{"formula": "HfRuIBr5", "sg": "Cm", "xc": "TPSSh", "remark": "doubtful: it includes the strain energy of another functional's geometry", "energy of mixing from HfRuI6 and HfRuBr6 in the P-31m structure [meV/atom]": 0.662}
{"formula": "Br2HfI4Ru", "sg": "#12", "xc": "TPSSh", "remark": "doubtful: it includes the strain energy of another functional's geometry", "energy of mixing from HfRuI6 and HfRuBr6 in the P-31m structure [meV/atom]": 1.260}